Q: What does MACE-MPA-0 (machine-learned potential) give for ThSnS<sub>3</sub> in P2<sub>1</sub>/m?
A: The shear modulus (Hill average) is 26.94 GPa, the Young's modulus (Hill average) is 66.86 GPa, the Poisson's ratio (Hill average) is 0.241, the longitudinal speed of sound in a polycrystal is 3.646 km/s, the transverse speed of sound in a polycrystal is 2.131 km/s and the elastic Debye temperature is 240.6 K.